DFT results

| Crystal | System | Theory | Remark | Result |
|---|---|---|---|---|
| the reaction Co(CO)4* → Co(CO)3* + CO* on Co/Si-terminated CoSi(100) precovered with 5.1 CH3 per nm² | 1.17 nm² cell | rev-vdW-DF2 | this method missed its lab check on clean surfaces' barriers; the barrier may be too low, as DFT didn't follow the whole path; no saddle was found on the path | E_max of the proposed path vs. gas-phase reactant -2.23 eV |
| dissociation step *Ru(CH2CHCHCH2)(CO)3 → *Ru(CO)3 + *CH2CHCHCH2 on H/Ru(0001) with 10.1 H atoms per nm² already on the surface | 1.59 nm² of surface per periodic cell | r2SCAN+rVV10//rev-vdW-DF2 | the same calculation in rev-vdW-DF2 missed its lab check on clean surfaces' barriers; the barrier may be too high, as the path starts above the reactants' lowest state; the search may have missed a lower arrangement of the layer; no saddle was found on the path | E_max of the proposed path vs. gas-phase reactant -3.05 eV; change in energy of the proposed path's highest point on going from the clean to the covered surface, both measured from the gas 1.45 eV |
| reaction Ni(CH2CHCH2)(Cp)* → Ni(Cp)* + CH2CHCH2* on Ni/Si-terminated NiSi(111) precovered with 7.8 Ni per nm² | 1.16 nm² of surface per periodic cell | optB88-vdW//rev-vdW-DF2 | the same calculation in rev-vdW-DF2 missed its lab check on clean surfaces' barriers; the barrier may be far too high, as the top wasn't joined to the reactant; a lower path, on which other bonds change too, may exist; no saddle, as the path falls straight to the products | E_max of the proposed path vs. gas-phase reactant -3.39 eV |
| the reaction BH2OC(CH3)(CHC(CH3)(O))* → BHOC(CH3)(CHC(CH3)(O))* + H* on Ir(211) | - | optB88-vdW//rev-vdW-DF2 | the same calculation in rev-vdW-DF2 missed its lab check; the path may not begin at the reactant's pose; no saddle, as the path falls straight to the products | E_max of the proposed path vs. gas-phase reactant -2.51 eV |
| SiH3CH3(ads) → SiH2CH3(ads) + H(ads) on Mo3Si(110) (Si termination, Mo precoverage 17.7 nm⁻²) | 1.35 nm² of surface per periodic cell | rev-vdW-DF2 | this method missed its lab check on clean surfaces' barriers; no saddle, as the path falls straight to the products; a reactant or product has no intact minimum; further bonds break past the saddle | E_max of the proposed path vs. gas-phase reactant -1.25 eV |
| *Al(C2H5)3 → *Al(C2H5)2 + *C2H5 on CoAl(110) (Al/Co-terminated, Co precoverage 17.6 nm⁻²) | 0.91 nm² of surface per periodic cell | r2SCAN+rVV10//rev-vdW-DF2 | the same calculation in rev-vdW-DF2 missed its lab check on clean surfaces' barriers; the barrier may be far too high, as the path may not begin at the reactant's lowest pose; the energy of spin polarization is rev-vdW-DF2's; the barrier may be far too high, as the top wasn't joined to the reactant; the barrier may be too low, as DFT didn't follow the whole path; no saddle, as the path falls straight to the products; the slab's lower magnetic state isn't used | E_max of the proposed path vs. gas-phase reactant -2.27 eV |
| reaction AlH3(N(CH3)3)* → AlH3* + N(CH3)3* on Al-terminated γ-TiAl(110) precovered with 3.7 CH3CH(CH3)O per nm² | 1.37 nm² of surface per periodic cell | r2SCAN+rVV10//rev-vdW-DF2 | the same calculation in rev-vdW-DF2 missed its lab check on clean surfaces' barriers; the layer rearranges into a higher form than its reference, and a lower one may exist; the search may have missed a lower arrangement of the layer; the barrier may be far too high, as the top wasn't joined to the reactant; no saddle, as the path falls straight to the products; the slab's lower magnetic state isn't used | E_max of the proposed path vs. gas-phase reactant 0.11 eV |
| the reaction SiH2I2* → SiHI2* + H* on Si-terminated tetragonal WSi2(112) precovered with 8.0 Cl per nm² | 1.24 nm² cell | RPBE//rev-vdW-DF2 | the layer has a lower arrangement that the search missed; the surface itself rearranges; counts from the reactant's rearranged layer; the top may be too high, as its layer is in a higher form than the reactant's; may include a further rebuilding of the surface; no saddle was found on the path | E_max of the proposed path vs. gas-phase reactant 2.36 eV; change in energy of the proposed path's highest point on going from the clean to the covered surface, both measured from the gas 1.89 eV |
| Si2Cl6* → SiCl2SiCl3* + Cl* on Mo-precovered, Si-terminated tetragonal MoSi2(112) (19.4 Mo/nm²) | 1.24 nm² of surface per periodic cell | RPBE//rev-vdW-DF2 | no saddle, as the path falls straight to the products; a reactant or product has no intact minimum; further bonds break past the saddle | E_max of the proposed path vs. gas-phase reactant -0.53 eV |
| reaction Si2H6* → 2 SiH3* on Si-terminated NiSi2(111) precovered with 5.2 CH2CHCH2 per nm² | 1.15 nm² of surface per periodic cell | rev-vdW-DF2 | this method missed its lab check on clean surfaces' barriers; the layer has a lower arrangement that the search missed; the surface itself rearranges; counts from the reactant's rearranged layer; the search may have missed a lower arrangement of the layer; no saddle, and the path may rise further | E_max of the proposed path vs. gas-phase reactant 2.49 eV |